Simulation summary

DFT-r2SCAN run on PdFrH2 [Cmcm] finished: DOS within ~0.4 eV of EF = 0.121 states/eV per atom
revM06 run on Sn2SiGe5 [Cm] finished: calculated lowest direct bandgap = 1.692 eV
MACE-MPA-0 (machine-learned potential) run on Pt3IrSi8 [Pm-3m] finished: bulk elastic modulus = 157 GPa
DFT-r2SCAN run on potassium bifluoride [R-3m] finished: unit cell dimension a = 4.057 Å, lattice parameter c = 14.32 Å, ρ_calc = 1.906 g/cm³, average nearest-neighbor distance = 1.516 Å; vs measured: KHF2 (α, I4/mcm): density 2.37 g/cm³ (relative density)
DFT-r2SCAN run on ZrHf3C [Pm-3m] (remark: doubtful) finished: DOS within ~0.2 eV of EF = 1.248 states/eV per atom
DFT-r2SCAN run on YScIn2N4 [R-3m], +1.6% uniaxial strain along [0001], other dimensions held finished: ΔE vs. the undeformed cell = 3.242 meV/atom, σ (uniaxial, tension positive) = 5.431 GPa
DFT-PBEsol run on PbGe7 [I-42m] finished: formation energy = 0.10 eV atom⁻¹
DFT-HSE06 run on AlNbO4 [I-4m2], started as I-4m2 (remark: doubtful: it includes the strain energy of another functional's geometry) finished: formation energy = -2.92 eV atom⁻¹
DFT-HSE06 run on AuFe2Zn [P4/mmm] finished: bulk elastic modulus = 126 GPa
DFT-r2SCAN run on Be2KCsBr6 [Cm] finished: calculated bandgap energy = 5.08 eV
DFT-r2SCAN run on CdPb3S2Se2 [R3m], applied [11-20]–[1-100] shear of +1.2% finished: ΔE vs. the undeformed cell = 0.229 meV/atom, τ_shear = 0.233 GPa
HISS run on Sn3Zr2S10 [P-3m1] finished: calculated lowest direct bandgap = 2.698 eV
BEEF-vdW run on In3AlSb2As2 [R3m], -2.4% biaxial strain in the (0001) plane finished: cell volume per atom = 30.8 A^3/atom
HSE03 run on TlHgAs3O6 [R3] finished: softest optical mode frequency at q = 0 (negative if unstable) = 40.87 cm⁻¹
DFT-HSE06 run on Cd4SSe3 [R3m], -1% biaxial strain in the (0001) plane (remark: without LO-TO splitting) finished: highest Γ-point phonon frequency = 277 cm⁻¹
SevenNet-l3i5 (machine-learned potential) run on Mo4CoNb [Cmm2] finished: bulk elastic modulus = 236 GPa